Simulation summary

At the DFT-LDA level, ZnCdHg8S4Se6 (C222) (remark: doubtful: it includes the strain energy of another functional's geometry) shows a formation energy of -0.3 eV/atom.

According to DFT-LDA, a sheet of SrTl2O2 (R-3m) (1 layer) (remark: doubtful: it includes the strain energy of another functional's geometry) has a formation energy of -1.7 eV/atom.

At the PET-OMAD-S (machine-learned potential) level, Pb4Sn4Se2Te3S3 (No. 12) shows a formation energy of -0.4 eV/atom.

At the r2SCAN meta-GGA level, B4AsP3 (No. 215) shows a formation energy of -0.4 eV/atom.

At the r2SCAN meta-GGA level, intermetallic Ti4PdPt3 (No. 42) shows a formation energy of -0.9 eV/atom.

At the HSE06 hybrid DFT level, AgAl (P63/m) (remark: doubtful: it includes the strain energy of another functional's geometry) shows a formation energy of 0.0 eV/atom.

According to vdW-DF-C09, Cs3RbC4O4 (No. 38) (remark: doubtful: it includes the strain energy of another functional's geometry) has a formation energy of -1.0 eV/atom.

At the r2SCAN meta-GGA level, RhTaO4 (rhodium tantalum oxide) (No. 13) shows a formation energy of -2.2 eV/atom.

At the MACE-MPA-0 (machine-learned potential) level, ordered Mg0.75Zn0.25O (No. 8) shows a formation energy of -2.5 eV/atom.

At the MACE-MPA-0 (machine-learned potential) level, intermetallic Cd4LaGd3Pd8 (No. 221) shows a formation energy of -0.7 eV/atom.

At the MS-B86bl level, intermetallic Mg4In3Ga2 (No. 12) (remark: doubtful: it includes the strain energy of another functional's geometry) shows a formation energy of -0.1 eV/atom.

At the PET-OMat-S (machine-learned potential) level, Co2NiPd11Sb2 (cobalt nickel palladium antimonide) (No. 139) shows a formation energy of -0.2 eV/atom.

At the HSE06 hybrid DFT level, Rb4TeSSe4 (Cm) shows a formation energy of -0.9 eV/atom.

At the r2SCAN meta-GGA level, Cu2SnP2 (copper tin phosphide) (No. 164) shows a formation energy of 0.0 eV/atom.

At the HSE06 hybrid DFT level, intermetallic Sr3Mg3In8 (No. 71) shows a formation energy of -0.4 eV/atom.

At the PET-OMat-S (machine-learned potential) level, intermetallic TiCo3Al2 (No. 65) shows a formation energy of -0.6 eV/atom.

According to r2SCAN meta-GGA, Ag3Cu2 (R-3m) has a formation energy of 0.1 eV/atom.

According to DFT-LDA, Ce2Ni2Sn (Immm) (remark: doubtful: it includes the strain energy of another functional's geometry) has a formation energy of -0.5 eV/atom.

According to PET-OMat-S (machine-learned potential), In4GeS3 (Pmmn) (remark: doubtful: it relaxed to a cell whose proportions differ from the given one's by over 8%) has a formation energy of -0.3 eV/atom.

At the r2SCAN meta-GGA level, ZrRu2Ge2 (zirconium ruthenium germanide) (No. 139) shows a formation energy of -0.5 eV/atom.

According to PET-MAD-S 1.6 (machine-learned potential), Ti2Pt (I4/mmm) has a formation energy of -0.8 eV/atom.

At the DFT-LDA level, intermetallic Mo2Co3Pt4 (No. 12) (remark: doubtful: it includes the strain energy of another functional's geometry) shows a formation energy of -0.2 eV/atom.

At the PET-OMat-S (machine-learned potential) level, Zr3Ti3N (zirconium titanium nitride) (No. 1) shows a formation energy of -0.5 eV/atom.

According to MS1, intermetallic Ti2ZnAl (No. 123) (remark: doubtful: it includes the strain energy of another functional's geometry) has a formation energy of -0.3 eV/atom.

According to DFT (PBEsol), Cd2HgS2Te (No. 44) has a formation energy of -0.4 eV/atom.

At the r2SCAN+SOC level, intermetallic Y4PdZn2Al (No. 166) (remark: doubtful: it includes the strain energy of another functional's geometry) shows a formation energy of -0.5 eV/atom.

According to MACE-MPA-0 (machine-learned potential), Al2O3 (alumina) (No. 194) has a formation energy of -3.1 eV/atom. Experimentally, Al2O3 (phase not stated) has a formation enthalpy of -1676 kJ/mol, or -3.474 eV/atom (298.15 K).

According to PET-OMat-S (machine-learned potential), V2RhC (vanadium rhodium carbide) (No. 194) has a formation energy of -0.5 eV/atom.

At the PET-OMAD-S (machine-learned potential) level, Ba2ScPd4Sb3 (P-4m2) shows a formation energy of -0.8 eV/atom.

According to DFT (PBEsol), Ti5SiO12 (No. 1) (remark: doubtful) has a formation energy of -3.0 eV/atom.

At the PET-MAD-S 1.6 (machine-learned potential) level, intermetallic Mg3RuPd2Sn3 (No. 189) shows a formation energy of -0.5 eV/atom.

According to DFT (PBEsol), CdHgSeTe (No. 26) has a formation energy of -0.3 eV/atom.